A gain peak (mostly the O-H stretch of weakly hydrogen-bonded OH bonded to two Zn) in the infrared difference spectrum (after less before, reacting groups only, field normal to the surface, 20 cm-1 line width) of the step O-H* + TiCl4 → O-TiCl3* + HCl on amorphous InGaZnO4 surface model (OH coverage = 6.9 nm⁻²) (slab model with a cell area of 1.2 nm²) was studied in r2SCAN+rVV10 (remark: not checked against measurements; one small patch, and a learned potential made the glass; the product may have lower forms), where its height-matched single-line IR intensity gained per simulation cell equals 14 km/mol.

One triplet O2 molecule in vitreous La2Si2O7 was studied in rev-vdW-DF2 on r2SCAN+rVV10 geometries (remark: not checked against measurements; a learned potential made the glass; the search can miss sites where the gas takes an electron or reacts), where its solution energy E_sol at the lowest-energy site (gas-phase reference, negative = bound, median over 5 simulation cells) equals 0.15 eV.

Within r²SCAN, β-Ga2O3 (space group C2/m) doped with 1.6×10²¹ cm⁻³ Re (4.17% substitution on the Ga sublattice) (ordered array of neutral impurities, 6 nearest-neighbor O, pure host's r2SCAN lattice, local symmetry C_s, spin-orbit coupling neglected) (remark: not checked against measurements; dopant states pin the Fermi level, so the carrier count is an estimate) is found to have a centroid of the lowest minority-spin Re d-derived conduction-band level above the VBM of 3.66 eV, a lower band edge of the lowest minority-channel Re d resonance in the conduction band with respect to the VBM of 3.59 eV, a maximum energy of the lowest minority-spin Re d-like conduction-band resonance above E_VBM of 3.70 eV, an occupancy of the lowest Re d level in the conduction band, minority spin of 80 % and a localisation on the Re atom of the lowest minority-spin Re d band in the conduction band of 81 %.

La at the Hf position adjacent to Cu at an interstitial site in monoclinic hafnium(IV) oxide (net magnetization 1 μB (q = +1), 0 μB (q = 0)) was studied in r²SCAN (remark: such energies were too low in their lab check), where its vertical emission energy for radiative capture of an electron by the defect in charge state +1 equals 1.36 eV and its Franck-Condon photoionization energy for electron release from charge 0 equals 4.28 eV.

Within PBEsol on HSE06 geometries, N on O's site next to Y on Hf's site in HfSiO4 (I41/amd) (charge 0, spin 1, about Cs symmetry) (remark: such values missed their lab check; not corrected for spin contamination; values under 150 MHz may be the supercell's) is found to have a ZFS parameter D (spin-spin only) of 35149 MHz and a magnitude of the zero-field splitting parameter E (spin-spin contribution only) of 130 MHz.

CHCNH on the mixed cobalt/silicon-terminated CoSi2 (110) surface was studied in RPBE//rev-vdW-DF2 (remark: the same calculation in rev-vdW-DF2 missed its lab check), where its E_form (ref. CH4(g), NH3(g), H2(g)) equals 3.79 eV.

the aqueous equilibrium [MoO3(OH)]⁻ + C4H6O5 ⇌ [MoO2(C4H4O5)(OH)(H2O)]⁻ (ligand, in any protonation state: L-malate) was studied in DLPNO-CCSD(T)/CBS//B3LYP-D4 plus ωB97M-V/SMD solvation with no outer waters (remark: not checked against measurements, and ωB97M-V/SMD's mean absolute error on binding constants is 9.3 log units), where its common logarithm of the reaction equilibrium constant at 25 °C equals 2.2.

Within r²SCAN, a Zn atom (bonded to 4 O; 3.21 Å from the defect) at an O vacancy holding one H (charge -1; as H on metal; the missing O was bonded to 2 In, 1 Ga and 1 Zn; nearest metals In at 1.8 Å, In at 2.2 Å, Ga at 2.4 Å, Zn at 2.8 Å and Zn at 3.4 Å) in amorphous InGaZnO_x (In/Ga/Zn molar ratio 2/1/3) (remark: not checked against measurements; a learned potential made the glass; it may ionize in a larger cell; metals trap two of the electrons, and in HSE06 such forms are almost never as stable as charge +1; includes a lasting rearrangement of the glass; without the cell's charged background, about 0.2 eV higher per unit of positive charge; with the core hole its sign may differ) is found to have an initial-state Zn 1s core-level shift (CLS) from the mean Zn binding energy in the defect-free film of 0.14 eV and an initial-state Zn 1s core-level binding energy shift relative to the same atom in the defect-free structure of 0.02 eV.

Within rev-vdW-DF2, the band of the Si-Cl stretch of Cl bonded to Si (one mode per cell) at the reacting site after the step HfCl4 → HfCl3* + Cl* on unpassivated Si(100) reconstructed into asymmetric dimers with p(2×2) periodicity (slab model with a cell area of 1.2 nm²) (remark: the product may have lower forms) is found to have an average length of the stretching bonds of 2.095 Å.

the reaction Zr(cyclo[CCHCHCHCH])(Cp)* → Zr(Cp)* + cyclo[CCHCHCHCH]* on Si-terminated ZrSi2(021) (axes c < a < b) was studied in rev-vdW-DF2 (remark: this method puts whole depositions too far uphill), where its ΔE of reaction with adsorbates at infinite separation equals 0.41 eV.

The added Hf atom (originally bonded to 6 F) carrying 3 Me2amd (the surface has 3 F fewer; Me2amd = N,N'-dimethylacetamidinate) on HfF4(100) + 1 HfF4 unit (in-plane supercell area: 1.52 nm2) was studied in r2SCAN+rVV10 (remark: a state may be metastable), where its Bader charge on Hf equals 2.65 e, its net Bader charge of all ligands equals -1.58 e, its Δz(Hf), outward positive equals 1.06 Å, its shortest bond length between the Hf atom and the surface equals 2.17 Å and its CN of Hf to the surface (remaining bonds, excluding ligands) equals 2.

Within DD-RSH-CAM, Se on Sb's site in GaAlSb2 (P-4m2) (an ordered alloy) (remark: this method missed its lab check) is found to have an upper limit of the stable charge-state range of 1 e and a lowest stable net charge of 0.00 e.

the initial complex formed between ReCl5 and N2H4 in the gas phase before protolytic cleavage to Re(NH2NH)Cl4 and HCl (on the triplet surface) was studied in ωB97X-V, where its interatomic distance R(Re-Cl) for the bond cleaved during the reaction equals 2.27 Å, its Mayer bond order (MBO) of the Re–Cl bond cleaved during the reaction equals 1.08, its interatomic distance R(H-N) for the bond cleaved during the reaction equals 1.02 Å, its Mayer bond order (MBO) of the H–N bond cleaved during the reaction equals 0.94, its r_Re–N (bond formed during the reaction) equals 2.23 Å and its Mayer bond order of the Re–N bond formed in the reaction equals 0.57.

Within transition-state theory on r2SCAN+rVV10, the reaction O-Co(iPr-amd)* + H2S → O-Co(SH)* + HiPr-amd (co-reactant's ligand exchange; following O-H* + Co(iPr-amd)2 → O-Co(iPr-amd)* + HiPr-amd; the grafted Co is bonded to one O and one OH of the surface; iPr-amd = N,N'-diisopropylacetamidinato) on alpha-cristobalite SiO2 (101) surface, single silanol coverage 4.9 /nm² (1.63 nm² simulation cell) (remark: this method missed its lab check on barriers; the products lie above the transition state; the reference surface isn't in its lowest form; the reference surface relaxed to a lower form) is found to have a log10 of the gas-surface reaction rate in s⁻¹ per free site at a reactant gas pressure of 1 Torr and 300 °C of 4.8, a log10 of the gas-surface reaction rate in s⁻¹ per free site at a reactant gas pressure of 1 Torr and 400 °C of 4.3, a log10 of the rate coefficient in s⁻¹ for crossing the barrier out of the adsorbed state at 100 °C of 10.9, a log10 of the rate coefficient in s⁻¹ for crossing the barrier out of the adsorbed state at 200 °C of 11.1, a log10 of the rate coefficient in s⁻¹ for crossing the barrier out of the adsorbed state at 300 °C of 11.2 and a log10 of the rate coefficient in s⁻¹ for crossing the barrier out of the adsorbed state at 400 °C of 11.3.

Within HSE06 on r2SCAN+rVV10 geometries, In-doped layered hexagonal Zn0.67Mg0.33O with charge-compensating cation vacancies (In on 4.17%, vacancies on 2.08% of cation sites), layers held flat (zero external stress, random alloy modelled by one Zn29Mg16In2O48 SQS) (remark: not checked against measurements) is found to have an energy referenced to the wurtzite polymorph of 38.3 meV per formula unit.

Within LC-ωPBE-D3(BJ)/SMD//B3LYP-D4, B–O bond cleavage in B(OH)2-OSi(OH)3 (a borosilicate glass cluster model) by HF in aqueous solution (microsolvated by 4 extra waters, 1 mol/L etchant, associative route) (remark: this method missed its lab check) is found to have a G(reactant complex) − G(separated reactants) at 25 °C of 22.9 kJ mol⁻¹, a first transition-state free energy referenced to the reactants at infinite separation (boron–fluorine bond formation, 25 °C) of 53.4 kJ mol⁻¹, a relative free energy ΔG of the adduct IM1 at 25 °C (separated reactants taken as zero) of 20.4 kJ mol⁻¹, a TS2 free energy referenced to the free reactants (H-transfer step, T = 25 °C) of 33.5 kJ mol⁻¹, a relative Gibbs energy of the adduct INT2 (25 °C, separated reactants as zero) of 34.4 kJ mol⁻¹ and a relative Gibbs energy of TS3 (B-O scission, 25 °C, separated reactants = 0) of 46.8 kJ mol⁻¹.

the reaction SiH3SiHSiH3* → SiH3SiH* + SiH3* on Si-terminated HfSi(210) (axes b < c < a) was studied in rev-vdW-DF2 (remark: this method missed its lab check), where its activation barrier relative to the adsorbed reactant equals 0.47 eV.

Within r2SCAN+rVV10, the band of the antisymmetric C-H stretch of CH3 bonded to N (4 modes per cell) at the reacting site before the step SiMe3* → SiMe2* + Me* (earlier: SiMe3(NMe2) dissociates at its bond to NMe2) on bare Al(111) (1.1 nm² cell) (remark: such values missed their lab check in r2SCAN+rVV10) is found to have a harmonic wave number of the lowest-energy mode in the band of 3035 cm⁻¹ and a harmonic wavenumber of the highest mode in the band of 3067 cm⁻¹.

Within HISS, an N dangling bond + F, backed by two Si, near the interface of Si3N4 on polar Al0.25Ga0.75N faces (3.3 Å into a-Si3N4 from interface 1, where Si3N4 meets the metal-polar (0001) face of Al0.25Ga0.75N) (remark: one site in one model; a lower structure may be missing; the passivant doesn't stay bonded at the defect; the defect moves or rebonds away from this site; the same calculation in HSE06 missed its lab check) is found to have a thermodynamic charge transition level ε(-1/-2) referenced to the Al0.25Ga0.75N valence band maximum of 2.41 eV.

Within PBEsol, Co diffusion along the coincidence interface of Cu(111) with Si-terminated 3C-SiC(111) (matched at 13:9 surface cells, rotated by 13.9°, SiC strained by -1.4% and -1.4%) (remark: the same calculation in r2SCAN missed its lab check; an idealized interface) is found to have a segregation energy, E_seg, with respect to the most stable bulk site in Cu (negative for attraction) of -0.46 eV.

An O atom (neighbours Ga at 1.82 Å (which has 4 O), Zn at 1.90 Å (4 O), In at 2.10 Å (6 O)) in amorphous InGaZnO_x (In/Ga/Zn molar ratio 1/1/2) (quenched sample no. 7, free of defects, convolved with a 1 eV broadening function, energies calibrated on the observed peak of ZnO) was studied in r2SCAN with half a core hole (remark: such values missed their lab check; a learned potential made the glass), where its O K-edge XANES onset energy at σ = 0.25 Mb equals 532.09 eV, its absorption-weighted mean photon energy ⟨E⟩ at the O K edge from 528 to 548 eV equals 538.95 eV, its X-ray absorption peak energy E_p (O K edge, 1st of 2 peaks) equals 534.4 eV and its O K-edge photoabsorption peak location (no. 2 of 2) equals 537.5 eV.

Within transition-state theory on RPBE//r2SCAN+rVV10, the reaction O-GaEt2* + O3 → O-GaEt(CH2CH2-OOOH)* (oxidant's insertion; following O-H* + GaEt3 → O-GaEt2* + C2H6; the grafted Ga is bonded to one O and one OH of the surface) on hydroxylated β-Ga2O3(010), with 5.8 terminal OH and 5.8 bridging OH per nm² (1.37 nm² cell) (remark: not checked against measurements; a higher saddle may lie on the way; a lower path may exist; one determinant describes ozone poorly) is found to have a log10 of the gas-surface reaction rate in s⁻¹ per free site at a reactant gas pressure of 1 Torr and 200 °C of -2.4, a log10 of the gas-surface reaction rate in s⁻¹ per free site at a reactant gas pressure of 1 Torr and 300 °C of -1.6 and a log10 of the gas-surface reaction rate in s⁻¹ per free site at a reactant gas pressure of 1 Torr and 400 °C of -1.0.

The recoil ejection of Se from the surface of monolayer WSe2 (single trajectory, 7.022 eV given to the Se on top of the slab (3 Se-W bonds to the surface), directed 50° off the outward normal along a random unobstructed azimuth, 1.51 nm² lateral cell, 0 K) was studied in r2SCAN molecular dynamics, where its atomic-sphere-projected spin magnetic moment of the selenium at 21.75 fs into the trajectory equals 0.00 μ_B, its atomic-sphere-projected spin magnetic moment of the selenium at 52.2 fs into the trajectory equals 0.27 μ_B, its atomic-sphere-projected spin magnetic moment of the selenium at 91.16 fs into the trajectory equals 0.65 μ_B, its atomic-sphere-projected spin magnetic moment of the selenium at 127.16 fs into the trajectory equals 0.83 μ_B, its atomic-sphere-projected spin magnetic moment of the selenium at 175.16 fs into the trajectory equals 1.00 μ_B and its atomic-sphere-projected spin magnetic moment of the selenium at 217.16 fs into the trajectory equals 1.07 μ_B.

An In atom (bonded to 6 O; 3.59 Å from the defect) at an O vacancy (charge 0; the missing O was bonded to 2 In and 1 Ga; nearest metals Ga at 1.6 Å, In at 1.9 Å, In at 2.6 Å, Ga at 3.1 Å and In at 3.6 Å) in amorphous In-Ga oxide (In:Ga = 2:1) was studied in r²SCAN (remark: not checked against measurements; a learned potential made the glass; with the core hole its sign may differ), where its initial-state In 1s core-level shift (CLS) from the mean In binding energy in the defect-free film equals -0.02 eV and its initial-state In 1s core-level binding energy shift relative to the same atom in the defect-free structure equals -0.09 eV.

interstitial O near the interface of Al2O3 on Ge(001) (1.5 Å into the Ge from interface 2, the lower (001) face of Ge against Al2O3, bonded to 2 Ge at charge 0, bonded to 1 Al + 2 Ge at charge -2) was studied in TASK (remark: one site in one model; shallow levels aren't counted), where its stable defect charge state q from VBM to CBM of Ge equals 0.00 e.

An O atom (of a hydroxyl; neighbours Ga at 2.02 Å (which has 6 O), In at 2.26 Å (5 O), In at 2.35 Å (7 O); H at 0.994 Å; 0.99 Å from the defect) at interstitial H (charge -1; as a hydroxyl; nearest metals Ga at 2.3 Å, Ga at 2.5 Å, In at 2.5 Å, Ga at 2.9 Å and In at 3.0 Å) in amorphous In-Ga-O with In:Ga = 1:2 was studied in r²SCAN (remark: such values missed their lab check; a learned potential made the glass; metals trap two of the electrons, and in HSE06 such forms are almost never as stable as charge +1; includes a lasting rearrangement of the glass), where its ¹⁷O quadrupolar coupling constant C_Q equals -4.13 MHz and its EFG tensor asymmetry equals 0.63.

Within HSE06-D3(BJ)//r2SCAN+rVV10, the reaction InMe3 → InMe2* + Me* (dissociative adsorption) on bare rutile TiO2(110) (1.15 nm² cell) (remark: r2SCAN+rVV10 missed its lab check on barriers; sensitive to the slab's thickness) is found to have an activation energy with respect to the adsorbed reactant of 0.13 eV, an E_TS relative to separated reactants of -1.03 eV, a reverse barrier of 0.43 eV and a maximum uphill energy along the reaction pathway, from any state to any later one of 0.13 eV.

Within DD-RSH-CAM, Sc at the Hf position in ordered Hf0.5Zr0.5O2 (P-1, triclinic) (ordered alloy) (remark: this charge state isn't settled) is found to have a nearest-neighbour distance d_NN of Sc (neighbour: O), charge +3 of 2.04 Å, a Sc off-site displacement, q = +3 of 0.32 Å, a nearest-neighbour distance d_NN of Sc (neighbour: O), charge +2 of 2.02 Å and a Sc off-site displacement, q = +2 of 0.35 Å.

A Si atom (bonded to 1 H at 1.63 Å, 3 Ge at 2.36 to 2.53 Å and 1 Si at 2.37 Å; bonded to the added H; 6.2 Å into the Si0.5Ge0.5 from the Si0.5Ge0.5/SiO2 interface at the channel's upper face) at interstitial H (charge -1; 7.2 Å into the Si0.5Ge0.5 from the Si0.5Ge0.5/SiO2 interface at the channel's upper face) in a stack of HfO2/SiO2 on (001) Si0.5Ge0.5 coherently strained to silicon was studied in r2SCAN ΔSCF on HSE06 geometries (remark: atoms' shifts narrowly missed their lab check; one small model of the interface; the alloy is an ordered stand-in; the frozen core made Si's shifts 12% too large in test molecules), where its Si 2p core-level shift relative to the same atom in the defect-free structure equals -0.40 eV.

the MoCl5* + SiH3* → MoCl4* + SiH3Cl* step on the (110) surface of Mo5Si3 with Si termination was studied in harmonic transition-state theory on r2SCAN+rVV10//rev-vdW-DF2 (remark: the same calculation in rev-vdW-DF2 missed its lab check on barriers; a bond is so stretched that an adsorbate may be little more than its pieces; a much lower path may exist; only an estimate, as no saddle converged; further bonds break past the saddle), where its common logarithm of the rate constant of the back reaction in s⁻¹ per site, at 300 °C and unit coverages equals -12.2.

An O atom (bonded to 3 Pt of the surface) of the adsorbed product of the step OMe* → O* + CH3* (earlier: OMe is adsorbed alone) on clean Pt(111) surface (adsorbate coverage of 0.94 per nm²) was studied in r2SCAN ΔSCF on r2SCAN+rVV10 geometries (remark: not checked against measurements; the program warned about the relaxation's electronic state; the product may have lower forms), where its core-level O 1s binding-energy shift (relative to O bonded to H and C in gaseous MeOH, after adding the adsorbate-free surface's work function) equals -3.47 eV, its initial-state part of the O 1s shift (relative to O bonded to H and C in gaseous MeOH, after adding the adsorbate-free surface's work function) equals 2.63 eV and its final-state (screening) part of the O 1s shift (relative to O bonded to H and C in gaseous MeOH, after adding the adsorbate-free surface's work function) equals -6.10 eV.

A B atom (bonded to 3 C, and to Si and Ni of the surface) of intact adsorbed BMe3 on bare, unpassivated NiSi(010) (space group No. 62, Pnma setting, b shortest) (adsorbate coverage of 0.89 per nm²) was studied in r2SCAN ΔSCF on r2SCAN+rVV10 geometries (remark: its lab check passed, but had no case like this; the thin slab distorts; the surface is metastable, as it has a lower form), where its B 1s binding energy (referenced to the Fermi level, calibrated to one measured line) equals 189.22 eV.